Simulation summary

- Ga6AlAs4Sb3 (space group P1), neutral antisite arsenic on the antimony sublattice (As_Sb) (site 3 of 3), relative to the pure elements, supercell of 28 atoms: hybrid DFT (HSE06) (remark: doubtful: it includes the strain energy of another functional's geometry) defect formation energy -0.44 eV
- InSn5 (space group Cmmm): DFT (PBEsol) (remark: doubtful: it relaxed to a cell whose proportions differ from the given one's by over 8%; without LO-TO splitting) top optical phonon 100 cm-1
- AgZn2Ga (110) surface (space group P4/mmm), thickness t = 7.2 Å: DFT (r2SCAN) work function 4.40 eV
- BaSrScTiO6 (space group F-43m): hybrid DFT (HSE06) energy of formation -3.01 eV/atom
- Al2GeSe (space group I-42d), substitutional phosphorus impurity at the selenium site (P_Se), 1 out of 10: hybrid DFT (HSE06) (remark: doubtful: it includes the strain energy of another functional's geometry) substitution energy 1.42 eV
- Ag2In3 (100) surface (space group P4/mbm), thickness t = 3.7 Å: vdW-DF-cx (remark: doubtful) work function 3.77 eV
- Nb5Cr (space group Cmmm): DFT (PBEsol) bulk modulus 190 GPa
- Ba2Au2SnAs (space group P-6m2), neutral As vacancy, 24-atom cell, from the pure elements: DFT (r2SCAN) (remark: doubtful) defect formation energy 2.11 eV
- La3CSb (space group P63/mmc), substitutional bismuth impurity at the antimony site (Bi_Sb), 1 out of 6: DFT (r2SCAN) density of states within about 0.4 eV of the Fermi level 0.807 states/eV per atom
- B2 TiRu (space group Pm-3m), substitutional lead impurity at the ruthenium site (Pb_Ru), 1 out of 16: DFT (PBEsol) substitution energy 3.14 eV
- HfTi2N4 (space group Cmcm), neutral titanium vacancy (V_Ti), relative to the pure elements, supercell of 42 atoms: DFT (r2SCAN) defect formation energy 9.91 eV
- Ru6Al4SiGe (space group C2/m): hybrid DFT (HSE06) density of states within about 0.4 eV of the Fermi level 0.374 states/eV per atom